ScRh3B (space group Pm-3m) was studied in r²SCAN, where its TCR at 300 K equals 0.37 % per K, its resistivity ρ at T = 77 K equals 4.5 μΩ-cm, its lowest 8 nm nanowire resistivity among the three axes at 300 K equals 45 μΩ-cm, its current-weighted average electron MFP ⟨ℓ⟩ at 300 K equals 5.0 nm, its Drude relaxation time at 300 K equals 13 fs and its electronic contribution to the thermal conductivity at 300 K (Wiedemann–Franz law) equals 26 W/(m K).

Within r²SCAN, barium silicide (BaSi<sub>6</sub>) (space group #63) is found to have a TCR at 300 K of 0.39 % per K, a resistivity ρ at T = 77 K of 4.2 μΩ-cm, a lowest 8 nm nanowire resistivity among the three axes at 300 K of 18 μΩ-cm, a current-weighted average electron MFP ⟨ℓ⟩ at 300 K of 6.4 nm, a Drude relaxation time at 300 K of 8.2 fs and an electronic contribution to the thermal conductivity at 300 K (Wiedemann–Franz law) of 23 W/(m K).